Task: estimate the harmonic transition-state theory on RPBE//rev-vdW-DF2 result for the reaction Mo(cyclo[CCHCHCHCHCH])(C6H6)* → Mo(C6H6)* + cyclo[CCHCHCHCHCH]* on Mo/N-terminated β-Mo2N(001) (remark: a much lower path may exist).
Answer: log10 of the rate constant of the forward reaction in s⁻¹ at 200 °C -9.0, log10 of the rate constant of the forward reaction in s⁻¹ at 300 °C -5.2, log10 of the rate constant of the forward reaction in s⁻¹ at 400 °C -2.5 and common logarithm of the rate constant of the back reaction in s⁻¹ per site, at 300 °C and unit coverages -4.6

Task: estimate the r2SCAN+rVV10 result for the reaction Si-CH3 + HF → Si-F + CH4 of one molecule with one Si-CH3 bond in organosilica glass (SiCOH) with Si:CH3 = 3:2 (model composition Si27C18O45H54) (typical-bond average, N = 3) (remark: this method missed its lab check on reaction energies; the glass is a bond-switching model).
Answer: reaction energy ΔE (from the isolated molecule and bare glass, byproduct released as gas, negative if favorable) -1.55 eV